Relaxed structures from a DFT study of these cases:
- a 2-atom Au cluster on monolayer 1T-PtSe2
- a single Au adatom on monolayer 1T-PtSe2
- a 3-atom Au cluster on monolayer 1T-PtSe2
- a 4-atom Au cluster on monolayer 1T-PtSe2
- a 5-atom Au cluster on monolayer 1T-PtSe2
- a 6-atom Au cluster on monolayer 1T-PtSe2

They can include metastable forms and reference structures, such as a clean host or a free molecule. Learned potentials proposed many of the starting structures, and made any amorphous part.

A slab (Au4Pt16Se32), relaxed in PBEsol:
52
Lattice="14.8016 0 0 7.4008 12.8186 0 0 0 21.2933" pbc="T T F"
Se 11.093 2.136 2.032
Se 14.806 2.142 2.049
Se 7.362 2.17 2.049
Se 9.246 5.345 2.041
Se 12.954 5.345 2.044
Se 7.406 8.542 2.032
Se 11.096 8.543 2.033
Se 14.82 8.537 2.049
Se 18.509 8.57 2.029
Se 16.711 11.685 1.998
Se 20.352 11.743 2.017
Se 12.923 11.766 2.026
Se 3.699 2.139 2.09
Se 5.545 5.338 2.064
Se 16.654 5.336 2.07
Se 9.267 11.761 2.057
Pt 0.005 0.003 3.332
Pt 7.415 0.01 3.269
Pt 9.242 3.209 3.332
Pt 12.943 3.203 3.332
Pt 7.401 6.413 3.343
Pt 11.099 6.41 3.334
Pt 5.562 9.615 3.326
Pt 9.254 9.615 3.337
Pt 12.939 9.61 3.319
Pt 18.509 12.811 3.318
Pt 3.696 0.001 3.378
Pt 5.538 3.219 3.395
Pt 16.636 3.199 3.369
Pt 14.8 6.408 3.355
Pt 18.503 6.425 3.352
Pt 16.688 9.588 3.357
Se 9.243 1.052 4.594
Se 12.947 1.065 4.623
Se 11.094 4.27 4.626
Se 14.779 4.271 4.648
Se 5.556 7.49 4.64
Se 9.251 7.48 4.632
Se 12.944 7.486 4.633
Se 7.402 10.685 4.625
Se 11.109 10.669 4.648
Se 14.779 10.709 4.574
Se 18.527 10.685 4.632
Se 5.58 1.041 4.656
Se 1.837 1.068 4.675
Se 3.664 4.267 4.682
Se 7.411 4.287 4.658
Se 16.656 7.465 4.661
Au 3.883 2.711 6.631
Au 13.929 11.059 6.813
Au 5.022 0.484 7.168
Au 12.836 11.609 9.079

A slab (Au4Pt16Se32), relaxed in rev-vdW-DF2:
52
Lattice="14.8747 0 0 7.4374 12.8819 0 0 0 21.3984" pbc="T T F"
Se 11.151 2.149 2.022
Se 7.403 2.183 2.032
Se 14.881 2.154 2.044
Se 5.574 5.365 2.044
Se 9.295 5.372 2.033
Se 13.016 5.37 2.038
Se 7.442 8.582 2.017
Se 11.151 8.581 2.023
Se 14.888 8.575 2.027
Se 18.602 8.614 2.001
Se 9.312 11.82 2.046
Se 12.983 11.823 2.011
Se 16.796 11.752 1.97
Se 20.454 11.805 2.002
Se 3.714 2.147 2.08
Se 16.734 5.356 2.057
Pt 7.448 0.013 3.28
Pt 5.588 9.663 3.338
Pt 13.004 9.658 3.335
Pt 18.599 12.874 3.335
Pt 0.003 0.002 3.354
Pt 3.715 0 3.399
Pt 5.568 3.235 3.404
Pt 9.289 3.224 3.353
Pt 13.008 3.219 3.359
Pt 16.72 3.214 3.396
Pt 7.438 6.444 3.361
Pt 11.154 6.441 3.361
Pt 14.873 6.439 3.373
Pt 18.595 6.457 3.359
Pt 16.771 9.638 3.353
Pt 9.298 9.661 3.353
Se 9.285 1.056 4.643
Se 14.859 10.763 4.606
Se 5.617 1.05 4.698
Se 1.84 1.064 4.726
Se 13.009 1.068 4.677
Se 3.691 4.297 4.726
Se 7.445 4.305 4.706
Se 11.148 4.29 4.683
Se 14.855 4.294 4.705
Se 5.58 7.527 4.682
Se 9.294 7.518 4.685
Se 13.012 7.526 4.685
Se 16.741 7.509 4.699
Se 7.437 10.734 4.674
Se 11.16 10.718 4.695
Se 18.613 10.735 4.67
Au 3.93 2.762 6.74
Au 13.981 11.106 6.864
Au 4.974 0.477 7.319
Au 12.854 11.549 9.159

A slab (Au5Pt16Se32, net moment 1 μB), relaxed in r2SCAN+rVV10:
53
Lattice="14.7368 0 0 7.3684 12.7624 0 0 0 21.2" pbc="T T F"
Se 3.684 2.13 2.037
Se 11.057 2.127 2.002
Se 14.745 2.132 2.026
Se 7.366 2.195 1.959
Se 5.533 5.322 1.99
Se 9.209 5.317 1.986
Se 12.902 5.31 2.013
Se 16.581 5.316 2.037
Se 7.366 8.507 1.986
Se 11.038 8.5 1.985
Se 14.723 8.485 1.991
Se 18.479 8.472 1.958
Se 9.207 11.71 2.013
Se 12.868 11.699 1.991
Se 16.577 11.698 1.976
Se 20.265 11.703 2.002
Pt 7.36 0.045 3.285
Pt 14.732 0 3.342
Pt 5.542 3.211 3.341
Pt 9.214 3.199 3.319
Pt 12.893 3.187 3.342
Pt 3.709 6.385 3.341
Pt 7.373 6.384 3.315
Pt 11.051 6.38 3.321
Pt 16.613 9.542 3.285
Pt 5.535 9.571 3.319
Pt 9.209 9.571 3.321
Pt 12.867 9.556 3.318
Pt 18.414 12.759 3.321
Pt 1.846 3.193 3.366
Pt 14.716 6.372 3.354
Pt 11.035 12.749 3.354
Se 14.749 10.642 4.535
Se 9.196 1.069 4.637
Se 9.211 7.445 4.639
Se 18.418 10.62 4.637
Se 1.835 1.058 4.685
Se 5.521 1.054 4.656
Se 12.881 1.055 4.661
Se 3.699 4.263 4.686
Se 7.383 4.268 4.652
Se 11.049 4.257 4.657
Se 14.729 4.25 4.685
Se 12.878 7.446 4.669
Se 16.568 7.445 4.655
Se 5.545 7.45 4.652
Se 7.369 10.631 4.657
Se 11.045 10.62 4.669
Au 5.906 0.145 6.913
Au 15.976 8.229 6.915
Au 14.595 10.55 6.941
Au 15.181 9.289 9.19
Au 13.793 11.69 9.19

A slab (Au5Pt16Se32, net moment 1 μB), relaxed in r2SCAN+rVV10:
53
Lattice="14.7368 0 0 7.3684 12.7624 0 0 0 21.2" pbc="T T F"
Se 3.647 2.099 1.989
Se 7.383 2.123 1.983
Se 11.071 2.137 2.018
Se 14.732 2.131 2.021
Se 5.515 5.329 1.961
Se 9.228 5.32 1.983
Se 12.895 5.308 2.041
Se 16.565 5.314 2.015
Se 7.375 8.54 1.965
Se 11.061 8.516 2.005
Se 14.732 8.504 2.021
Se 18.414 8.512 1.994
Se 9.193 11.695 1.979
Se 12.882 11.701 2.021
Se 16.576 11.698 2.008
Se 20.32 11.666 1.953
Pt 1.839 3.186 3.34
Pt 5.52 3.208 3.275
Pt 9.202 3.204 3.322
Pt 7.367 6.383 3.283
Pt 11.047 6.402 3.336
Pt 18.42 6.384 3.316
Pt 5.533 9.567 3.31
Pt 9.21 9.576 3.319
Pt 12.893 9.575 3.345
Pt 16.582 9.571 3.335
Pt 11.018 12.746 3.342
Pt 18.466 12.734 3.304
Pt 7.373 12.755 3.322
Pt 14.737 12.758 3.342
Pt 12.909 3.182 3.377
Pt 14.736 6.381 3.355
Se 9.216 1.045 4.617
Se 5.522 1.11 4.638
Se 3.702 4.252 4.636
Se 7.344 4.271 4.617
Se 5.538 7.439 4.628
Se 9.187 7.442 4.644
Se 7.369 10.629 4.642
Se 18.442 10.624 4.646
Se 12.908 1.031 4.665
Se 1.828 1.058 4.67
Se 11.014 4.297 4.678
Se 14.752 4.255 4.689
Se 16.591 7.448 4.661
Se 12.89 7.452 4.675
Se 11.04 10.627 4.671
Se 14.74 10.637 4.671
Au 8.601 1.918 6.791
Au 5.815 2.087 6.862
Au 9.759 4.369 6.875
Au 7.591 3.861 8.242
Au 5.131 3.393 8.985

A slab (Au5Pt16Se32, net moment 0.9 μB), relaxed in r2SCAN+rVV10:
53
Lattice="14.7368 0 0 7.3684 12.7624 0 0 0 21.2" pbc="T T F"
Se 3.676 2.113 1.927
Se 5.563 5.343 1.941
Se 16.538 5.318 1.938
Se 18.424 8.602 1.936
Se 16.61 11.719 1.923
Se 7.42 2.111 1.962
Se 11.047 2.134 2.013
Se 14.689 2.085 2.033
Se 7.38 8.495 2.045
Se 14.725 8.524 2.003
Se 9.183 11.692 2.045
Se 12.904 11.668 1.976
Se 20.284 11.702 2.014
Se 9.199 5.314 2.08
Se 12.871 5.303 2.062
Se 11.043 8.485 2.053
Pt 5.527 3.19 3.223
Pt 18.426 6.411 3.205
Pt 11.056 0 3.316
Pt 1.849 3.193 3.266
Pt 14.732 6.388 3.341
Pt 12.893 9.569 3.349
Pt 16.58 9.623 3.292
Pt 20.265 9.58 3.336
Pt 14.757 12.749 3.28
Pt 11.072 12.759 3.3
Pt 9.211 3.167 3.364
Pt 12.866 3.163 3.377
Pt 7.349 6.383 3.381
Pt 11.043 6.371 3.404
Pt 9.207 9.566 3.374
Pt 22.089 12.749 3.393
Se 3.703 4.298 4.497
Se 9.206 1.027 4.646
Se 5.556 1.078 4.593
Se 5.463 7.439 4.633
Se 16.624 7.481 4.588
Se 18.415 10.65 4.636
Se 14.746 10.653 4.639
Se 12.867 1.043 4.699
Se 1.935 1.11 4.686
Se 7.299 4.189 4.698
Se 11.038 4.232 4.722
Se 14.77 4.225 4.658
Se 9.194 7.444 4.717
Se 12.913 7.448 4.692
Se 7.362 10.62 4.707
Se 11.061 10.655 4.666
Au 3.253 2.189 6.649
Au 5.707 3.319 6.69
Au 16.049 4.23 6.79
Au 17.244 6.641 6.864
Au 3.712 4.567 7.938

A slab (Au5Pt16Se32), relaxed in r2SCAN+rVV10:
53
Lattice="14.7368 0 0 7.3684 12.7624 0 0 0 21.2" pbc="T T F"
Se 3.649 2.112 1.966
Se 7.356 2.134 2.013
Se 11.064 2.134 2.013
Se 14.772 2.112 1.966
Se 5.485 5.302 2.009
Se 9.21 5.321 2
Se 12.936 5.303 2.008
Se 16.579 5.312 2.011
Se 7.358 8.51 1.974
Se 11.063 8.51 1.975
Se 14.744 8.499 2.027
Se 18.413 8.499 2.027
Se 9.212 11.714 1.966
Se 12.902 11.711 1.99
Se 16.579 11.698 2.014
Se 20.257 11.711 1.989
Pt 7.365 0.004 3.334
Pt 11.056 0.004 3.333
Pt 1.842 3.183 3.325
Pt 5.484 3.168 3.327
Pt 9.21 3.185 3.34
Pt 12.936 3.169 3.326
Pt 7.363 6.392 3.31
Pt 11.056 6.392 3.31
Pt 9.21 9.571 3.288
Pt 12.892 9.589 3.319
Pt 20.265 9.589 3.318
Pt 7.375 12.76 3.309
Pt 11.048 12.76 3.31
Pt 14.753 6.373 3.361
Pt 18.404 6.373 3.361
Pt 16.579 9.574 3.352
Se 1.843 1.054 4.641
Se 11.066 4.25 4.645
Se 7.354 4.25 4.645
Se 9.21 7.467 4.606
Se 7.381 10.629 4.639
Se 11.04 10.63 4.638
Se 5.509 1.051 4.655
Se 9.211 1.065 4.663
Se 12.913 1.052 4.653
Se 3.661 4.234 4.673
Se 14.76 4.234 4.672
Se 5.548 7.486 4.66
Se 12.873 7.485 4.66
Se 16.579 7.452 4.692
Se 14.727 10.644 4.661
Se 18.431 10.644 4.661
Au 7.857 5.216 6.871
Au 10.57 5.212 6.874
Au 6.795 7.67 6.899
Au 11.636 7.663 6.904
Au 9.214 7.325 7.922

A slab (Au5Pt16Se32), relaxed in r2SCAN+rVV10:
53
Lattice="14.7368 0 0 7.3684 12.7624 0 0 0 21.2" pbc="T T F"
Se 3.681 2.135 2.04
Se 11.051 2.127 2.002
Se 14.749 2.134 2.028
Se 7.361 2.187 1.976
Se 5.532 5.321 2.003
Se 9.206 5.318 1.991
Se 12.894 5.308 2.004
Se 16.584 5.311 2.04
Se 7.367 8.504 1.991
Se 11.037 8.499 1.984
Se 14.728 8.481 1.979
Se 18.469 8.472 1.976
Se 9.201 11.703 2.004
Se 12.867 11.705 1.979
Se 16.589 11.705 1.956
Se 20.262 11.698 2.002
Pt 7.37 0.04 3.278
Pt 14.735 0 3.34
Pt 9.211 3.199 3.326
Pt 12.893 3.189 3.34
Pt 7.372 6.383 3.327
Pt 11.052 6.381 3.321
Pt 14.712 6.369 3.345
Pt 5.534 9.568 3.326
Pt 9.21 9.571 3.321
Pt 12.869 9.557 3.305
Pt 16.614 9.554 3.278
Pt 11.03 12.747 3.345
Pt 18.413 12.758 3.322
Pt 1.844 3.191 3.373
Pt 5.537 3.22 3.352
Pt 3.715 6.376 3.352
Se 14.75 10.643 4.516
Se 5.531 1.051 4.641
Se 9.197 1.065 4.64
Se 9.216 7.448 4.646
Se 16.57 7.455 4.641
Se 18.415 10.623 4.64
Se 1.836 1.053 4.685
Se 12.885 1.058 4.658
Se 3.694 4.26 4.696
Se 7.386 4.269 4.668
Se 11.048 4.258 4.655
Se 14.725 4.254 4.685
Se 5.548 7.453 4.668
Se 12.877 7.451 4.662
Se 7.37 10.629 4.655
Se 11.049 10.617 4.662
Au 5.915 0.162 6.907
Au 15.994 8.23 6.908
Au 14.618 10.565 6.924
Au 15.182 9.294 9.173
Au 13.798 11.69 9.173

A slab (Au5Pt16Se32), relaxed in r2SCAN+rVV10:
53
Lattice="14.7368 0 0 7.3684 12.7624 0 0 0 21.2" pbc="T T F"
Se 3.643 2.103 1.993
Se 7.383 2.123 1.986
Se 11.073 2.135 2.023
Se 14.736 2.134 2.03
Se 5.517 5.327 1.962
Se 9.224 5.316 1.988
Se 12.897 5.306 2.042
Se 16.566 5.313 2.017
Se 7.381 8.525 1.959
Se 11.061 8.514 2.001
Se 14.733 8.504 2.019
Se 18.415 8.512 1.986
Se 9.172 11.691 1.972
Se 12.883 11.701 2.015
Se 16.575 11.701 2.004
Se 20.328 11.678 1.954
Pt 5.52 3.208 3.282
Pt 9.203 3.2 3.327
Pt 7.366 6.385 3.285
Pt 11.047 6.4 3.334
Pt 18.421 6.385 3.314
Pt 5.539 9.567 3.296
Pt 9.208 9.574 3.313
Pt 12.892 9.574 3.342
Pt 16.583 9.572 3.33
Pt 11.014 12.746 3.334
Pt 18.465 12.736 3.307
Pt 7.372 12.759 3.334
Pt 14.734 12.756 3.338
Pt 1.84 3.189 3.351
Pt 12.91 3.183 3.383
Pt 14.737 6.381 3.355
Se 9.209 1.038 4.62
Se 5.524 1.106 4.643
Se 3.704 4.257 4.641
Se 7.346 4.279 4.618
Se 5.536 7.443 4.624
Se 9.191 7.446 4.643
Se 7.369 10.625 4.639
Se 18.448 10.623 4.634
Se 12.911 1.036 4.675
Se 1.828 1.057 4.676
Se 11.015 4.298 4.682
Se 14.751 4.259 4.696
Se 16.592 7.448 4.659
Se 12.888 7.452 4.673
Se 11.037 10.629 4.662
Se 14.74 10.634 4.667
Au 8.588 1.917 6.791
Au 5.815 2.087 6.868
Au 9.757 4.362 6.878
Au 7.596 3.858 8.258
Au 5.13 3.407 8.984

A slab (Au5Pt16Se32), relaxed in PBEsol:
53
Lattice="14.8016 0 0 7.4008 12.8186 0 0 0 21.2933" pbc="T T F"
Se 3.665 2.123 2.012
Se 14.837 2.123 2.012
Se 9.251 5.345 2.037
Se 7.393 8.549 2.015
Se 11.109 8.549 2.015
Se 9.251 11.764 2.011
Se 12.956 11.765 2.026
Se 20.348 11.765 2.026
Se 7.384 2.146 2.052
Se 11.118 2.146 2.052
Se 5.502 5.327 2.06
Se 13 5.327 2.06
Se 16.652 5.341 2.074
Se 14.81 8.529 2.077
Se 18.494 8.529 2.077
Se 16.652 11.747 2.051
Pt 7.398 0.004 3.339
Pt 11.104 0.004 3.339
Pt 1.85 3.195 3.344
Pt 5.508 3.182 3.345
Pt 9.251 3.199 3.346
Pt 12.994 3.182 3.344
Pt 7.397 6.421 3.319
Pt 11.105 6.421 3.319
Pt 9.251 9.611 3.305
Pt 12.949 9.633 3.326
Pt 20.355 9.633 3.326
Pt 7.406 12.815 3.323
Pt 11.096 12.815 3.323
Pt 14.818 6.401 3.394
Pt 18.486 6.401 3.394
Pt 16.652 9.616 3.366
Se 1.85 1.055 4.627
Se 5.535 1.054 4.636
Se 9.251 1.068 4.637
Se 12.967 1.054 4.636
Se 7.391 4.27 4.624
Se 11.112 4.27 4.623
Se 5.586 7.525 4.646
Se 9.251 7.497 4.606
Se 12.916 7.525 4.646
Se 7.41 10.674 4.62
Se 11.092 10.674 4.62
Se 14.792 10.694 4.639
Se 18.512 10.694 4.639
Se 3.676 4.247 4.667
Se 14.826 4.247 4.667
Se 16.652 7.492 4.691
Au 7.902 5.203 6.844
Au 10.6 5.202 6.844
Au 6.846 7.652 6.839
Au 11.657 7.651 6.839
Au 9.251 7.305 7.88

A slab (Au5Pt16Se32), relaxed in rev-vdW-DF2:
53
Lattice="14.8747 0 0 7.4374 12.8819 0 0 0 21.3984" pbc="T T F"
Se 3.683 2.132 1.995
Se 14.91 2.132 1.995
Se 7.425 2.154 2.043
Se 11.168 2.154 2.043
Se 5.536 5.352 2.039
Se 9.296 5.371 2.03
Se 13.057 5.353 2.038
Se 16.734 5.362 2.041
Se 7.427 8.59 2.004
Se 11.167 8.59 2.004
Se 9.298 11.823 1.995
Se 13.023 11.82 2.019
Se 16.734 11.808 2.044
Se 20.447 11.82 2.019
Se 14.882 8.579 2.057
Se 18.586 8.579 2.057
Pt 7.432 6.452 3.341
Pt 11.16 6.452 3.341
Pt 9.297 9.661 3.319
Pt 13.013 9.678 3.35
Pt 20.455 9.678 3.349
Pt 7.444 12.88 3.34
Pt 11.151 12.88 3.341
Pt 7.434 0.004 3.365
Pt 11.16 0.004 3.364
Pt 1.86 3.213 3.356
Pt 5.535 3.198 3.358
Pt 9.296 3.215 3.371
Pt 13.057 3.199 3.357
Pt 14.891 6.432 3.392
Pt 18.576 6.432 3.392
Pt 16.734 9.663 3.383
Se 9.296 7.537 4.638
Se 1.86 1.064 4.673
Se 5.561 1.061 4.687
Se 9.297 1.075 4.696
Se 13.034 1.062 4.685
Se 3.695 4.274 4.705
Se 7.423 4.29 4.677
Se 11.17 4.29 4.677
Se 14.898 4.274 4.704
Se 16.734 7.521 4.725
Se 5.599 7.556 4.693
Se 12.994 7.555 4.692
Se 7.45 10.729 4.671
Se 11.143 10.729 4.671
Se 14.865 10.743 4.694
Se 18.603 10.744 4.693
Au 7.93 5.264 6.924
Au 10.669 5.26 6.927
Au 6.859 7.742 6.953
Au 11.745 7.735 6.957
Au 9.3 7.393 7.985

A slab (Au5Pt16Se32), relaxed in PBEsol:
53
Lattice="14.8016 0 0 7.4008 12.8186 0 0 0 21.2933" pbc="T T F"
Se 11.098 2.139 2.04
Se 7.388 2.199 2.027
Se 9.24 5.341 2.03
Se 12.956 5.333 2.044
Se 7.395 8.536 2.03
Se 11.084 8.536 2.015
Se 14.792 8.515 2.023
Se 18.55 8.503 2.027
Se 20.353 11.746 2.04
Se 9.247 11.759 2.044
Se 12.921 11.758 2.023
Se 16.666 11.759 1.992
Se 3.699 2.145 2.1
Se 14.819 2.146 2.071
Se 5.552 5.342 2.065
Se 16.658 5.335 2.1
Pt -0.001 0 3.348
Pt 7.406 0.038 3.288
Pt 9.251 3.214 3.34
Pt 12.951 3.204 3.348
Pt 7.404 6.411 3.345
Pt 11.1 6.41 3.324
Pt 5.559 9.609 3.34
Pt 9.251 9.613 3.324
Pt 12.923 9.597 3.313
Pt 16.688 9.599 3.288
Pt 18.495 12.815 3.326
Pt 1.851 3.205 3.4
Pt 5.56 3.233 3.386
Pt 3.73 6.403 3.386
Pt 14.776 6.399 3.366
Pt 11.08 12.802 3.366
Se 14.814 10.689 4.495
Se 5.563 1.044 4.639
Se 9.242 1.069 4.617
Se 12.94 1.062 4.632
Se 11.099 4.28 4.632
Se 9.26 7.483 4.622
Se 12.928 7.484 4.641
Se 16.637 7.5 4.638
Se 7.405 10.676 4.632
Se 11.096 10.658 4.641
Se 18.498 10.674 4.617
Se 1.841 1.054 4.672
Se 3.708 4.277 4.699
Se 7.423 4.29 4.662
Se 14.784 4.272 4.672
Se 5.577 7.489 4.662
Au 5.978 0.16 6.889
Au 16.079 8.301 6.889
Au 14.719 10.634 6.899
Au 15.295 9.384 9.146
Au 13.924 11.758 9.146

A slab (Au5Pt16Se32), relaxed in rev-vdW-DF2:
53
Lattice="14.8747 0 0 7.4374 12.8819 0 0 0 21.3984" pbc="T T F"
Se 11.154 2.147 2.032
Se 7.43 2.207 2.006
Se 5.584 5.371 2.033
Se 9.292 5.368 2.02
Se 13.014 5.357 2.034
Se 7.436 8.583 2.02
Se 11.14 8.579 2.013
Se 14.866 8.561 2.009
Se 18.642 8.552 2.006
Se 9.287 11.813 2.034
Se 12.988 11.815 2.009
Se 16.744 11.815 1.986
Se 20.452 11.807 2.032
Se 3.715 2.155 2.07
Se 14.887 2.154 2.058
Se 16.739 5.36 2.07
Pt 7.439 0.04 3.309
Pt 12.989 9.646 3.336
Pt 16.77 9.643 3.309
Pt 14.872 0 3.371
Pt 1.861 3.221 3.405
Pt 9.297 3.229 3.357
Pt 13.014 3.219 3.371
Pt 5.589 3.25 3.383
Pt 3.75 6.436 3.383
Pt 7.441 6.443 3.358
Pt 11.155 6.441 3.352
Pt 14.85 6.429 3.376
Pt 5.586 9.658 3.357
Pt 9.296 9.661 3.352
Pt 11.133 12.867 3.376
Pt 18.585 12.877 3.353
Se 14.888 10.742 4.547
Se 1.853 1.063 4.718
Se 5.583 1.061 4.674
Se 9.283 1.075 4.672
Se 13.005 1.068 4.69
Se 3.729 4.3 4.729
Se 7.455 4.309 4.701
Se 11.152 4.298 4.688
Se 14.863 4.294 4.718
Se 5.6 7.522 4.701
Se 9.303 7.518 4.679
Se 12.998 7.52 4.695
Se 16.726 7.525 4.673
Se 7.439 10.729 4.688
Se 11.152 10.716 4.695
Se 18.588 10.722 4.672
Au 5.97 0.164 6.961
Au 16.144 8.307 6.962
Au 14.754 10.664 6.978
Au 15.324 9.381 9.248
Au 13.927 11.799 9.247

A slab (Au6Pt16Se32), relaxed in r2SCAN+rVV10:
54
Lattice="14.7368 0 0 7.3684 12.7624 0 0 0 21.2" pbc="T T F"
Se 20.269 11.702 1.944
Se 3.707 2.14 2.02
Se 7.349 2.138 2.022
Se 11.072 2.104 1.981
Se 14.72 2.113 1.981
Se 5.526 5.294 2.02
Se 9.211 5.317 1.999
Se 12.897 5.317 2
Se 16.578 5.318 2.002
Se 7.358 8.538 1.981
Se 11.053 8.511 2.001
Se 14.736 8.508 2.01
Se 18.417 8.537 1.989
Se 9.19 11.691 1.981
Se 12.895 11.699 2.004
Se 16.602 11.681 1.99
Pt 9.22 3.195 3.321
Pt 12.895 3.185 3.321
Pt 16.574 3.195 3.321
Pt 7.376 6.387 3.318
Pt 11.054 6.382 3.325
Pt 14.737 6.38 3.334
Pt 18.415 6.385 3.322
Pt 9.206 9.575 3.322
Pt 12.893 9.572 3.335
Pt 16.578 9.571 3.337
Pt 20.258 9.6 3.317
Pt 18.443 12.744 3.317
Pt 11.053 12.755 3.322
Pt 14.738 12.754 3.325
Pt 22.084 12.751 3.31
Pt 5.527 3.191 3.382
Se 1.835 1.06 4.641
Se 9.219 1.06 4.646
Se 12.896 1.059 4.649
Se 5.527 7.452 4.645
Se 7.365 10.639 4.649
Se 5.524 1.025 4.664
Se 14.734 4.248 4.655
Se 3.651 4.272 4.664
Se 7.404 4.277 4.663
Se 11.058 4.252 4.652
Se 9.21 7.45 4.65
Se 12.893 7.443 4.655
Se 16.582 7.445 4.662
Se 11.046 10.635 4.656
Se 14.738 10.636 4.663
Se 18.424 10.637 4.657
Au 2.938 1.727 6.843
Au 8.087 1.696 6.846
Au 5.477 6.162 6.845
Au 6.868 3.978 7.445
Au 5.512 1.627 7.486
Au 4.16 3.972 7.556

A slab (Au6Pt16Se32), relaxed in r2SCAN+rVV10:
54
Lattice="14.7368 0 0 7.3684 12.7624 0 0 0 21.2" pbc="T T F"
Se 3.685 2.131 2.007
Se 7.366 2.113 2.002
Se 11.072 2.105 1.959
Se 14.744 2.161 1.956
Se 5.518 5.327 2.019
Se 9.211 5.298 1.993
Se 12.871 5.309 1.959
Se 16.568 5.326 1.995
Se 7.364 8.497 2.017
Se 11.049 8.508 2.005
Se 14.729 8.515 1.999
Se 18.434 8.51 2.021
Se 9.221 11.704 1.996
Se 12.895 11.699 2.011
Se 16.58 11.696 2.012
Se 20.27 11.709 1.996
Pt 3.686 0.004 3.335
Pt 14.747 0.036 3.303
Pt 5.521 3.187 3.334
Pt 9.234 3.161 3.31
Pt 12.894 3.191 3.292
Pt 16.578 3.203 3.322
Pt 3.689 6.382 3.346
Pt 7.366 6.384 3.342
Pt 11.043 6.374 3.319
Pt 14.703 6.374 3.308
Pt 5.527 9.568 3.345
Pt 9.217 9.571 3.33
Pt 12.891 9.571 3.335
Pt 16.578 9.577 3.336
Pt 14.738 12.758 3.34
Pt 18.429 12.758 3.328
Se 1.842 1.08 4.649
Se 12.904 1.081 4.635
Se 7.385 4.231 4.635
Se 11.062 4.239 4.634
Se 14.719 4.254 4.635
Se 12.879 7.437 4.649
Se 16.549 7.442 4.637
Se 7.385 10.665 4.632
Se 5.527 1.065 4.666
Se 9.225 1.055 4.656
Se 3.679 4.258 4.676
Se 5.528 7.442 4.676
Se 9.209 7.44 4.672
Se 11.051 10.637 4.663
Se 14.736 10.63 4.667
Se 18.429 10.636 4.678
Au 6.45 4.75 6.898
Au 17.477 8.017 6.892
Au 7.431 9.602 6.901
Au 4.523 6.249 7.781
Au 7.094 7.182 7.778
Au 19.737 8.943 7.771

A slab (Au6Pt16Se32), relaxed in r2SCAN+rVV10:
54
Lattice="14.7368 0 0 7.3684 12.7624 0 0 0 21.2" pbc="T T F"
Se 3.675 2.134 1.937
Se 7.396 2.136 1.966
Se 11.046 2.144 2.045
Se 14.717 2.123 2.026
Se 9.205 5.32 2.049
Se 12.876 5.319 2.042
Se 16.563 5.335 1.995
Se 5.521 5.353 1.982
Se 7.361 8.517 1.976
Se 11.032 8.501 2.037
Se 14.743 8.5 2.017
Se 18.441 8.508 1.957
Se 9.158 11.679 2.001
Se 12.899 11.678 1.955
Se 16.653 11.655 1.969
Se 20.297 11.695 1.992
Pt 3.686 0.004 3.259
Pt 5.522 3.184 3.26
Pt 16.581 3.199 3.303
Pt 7.35 6.4 3.333
Pt 14.732 6.383 3.349
Pt 18.416 6.392 3.315
Pt 16.619 9.544 3.324
Pt 5.527 9.569 3.313
Pt 9.175 9.563 3.343
Pt 12.893 9.568 3.339
Pt 18.457 12.748 3.326
Pt 14.759 12.753 3.253
Pt 14.732 0.002 3.363
Pt 9.2 3.192 3.375
Pt 12.89 3.193 3.371
Pt 11.041 6.385 3.378
Se 5.542 1.044 4.536
Se 9.204 1.042 4.638
Se 3.695 4.238 4.626
Se 5.511 7.458 4.647
Se 14.762 10.639 4.613
Se 11.029 10.673 4.646
Se 1.916 1.106 4.668
Se 12.895 1.062 4.693
Se 7.289 4.257 4.685
Se 11.042 4.255 4.702
Se 14.755 4.254 4.665
Se 9.183 7.448 4.689
Se 16.588 7.436 4.665
Se 12.896 7.458 4.684
Se 7.346 10.628 4.67
Se 18.445 10.624 4.651
Au 3.609 1.786 6.696
Au 6.123 3.141 6.795
Au 8.078 1.19 6.886
Au 14.239 11.49 6.905
Au 11.517 11.79 6.863
Au 5.707 0.826 8.09

A slab (Au6Pt16Se32), relaxed in r2SCAN+rVV10:
54
Lattice="14.7368 0 0 7.3684 12.7624 0 0 0 21.2" pbc="T T F"
Se 3.685 2.125 1.993
Se 7.366 2.122 2.033
Se 11.052 2.12 1.995
Se 14.732 2.15 1.958
Se 5.505 5.299 1.992
Se 9.228 5.304 1.985
Se 12.898 5.317 1.969
Se 16.556 5.312 1.957
Se 7.363 8.512 1.999
Se 11.072 8.502 1.988
Se 14.742 8.514 1.997
Se 18.409 8.504 2.009
Se 9.217 11.726 1.995
Se 12.897 11.703 2.035
Se 16.582 11.697 2.041
Se 20.262 11.712 2.01
Pt 3.682 0.018 3.347
Pt 14.74 0.032 3.308
Pt 5.508 3.183 3.345
Pt 9.229 3.185 3.334
Pt 12.895 3.196 3.306
Pt 16.572 3.195 3.3
Pt 7.373 6.373 3.299
Pt 11.062 6.376 3.31
Pt 14.733 6.379 3.306
Pt 18.396 6.363 3.307
Pt 9.219 9.571 3.303
Pt 12.907 9.559 3.338
Pt 20.26 9.573 3.331
Pt 7.37 -0.001 3.368
Pt 11.06 0.016 3.351
Pt 16.568 9.557 3.352
Se 1.833 1.089 4.649
Se 3.659 4.25 4.649
Se 14.735 4.256 4.625
Se 5.509 7.407 4.632
Se 9.223 7.435 4.627
Se 7.39 10.669 4.632
Se 5.521 1.067 4.686
Se 9.219 1.072 4.681
Se 12.908 1.087 4.654
Se 7.383 4.262 4.653
Se 11.067 4.258 4.651
Se 12.899 7.43 4.652
Se 16.566 7.421 4.654
Se 11.052 10.618 4.659
Se 14.734 10.624 4.684
Se 18.424 10.633 4.681
Au 19.617 9.924 6.826
Au 7.679 5.472 6.88
Au 10.152 9.746 6.889
Au 6.153 7.625 7.246
Au 7.517 9.982 7.221
Au 8.804 7.671 7.833
